DFT results

crystal  space group  case  theory  result
monoclinic Er3Zn7Ga4  C2/m  (001) slab  r2SCAN meta-GGA  work function 4.16 eV
rhombohedral ordered Mg0.8Zn0.2Se  R3m  -  G0W0@r2SCAN (with r2SCAN's spin-orbit coupling added)  computed least direct gap by G0W0 with spin-orbit coupling 3.47 eV; computed excess of the least direct gap over the band gap by G0W0 with spin-orbit coupling 0.00 eV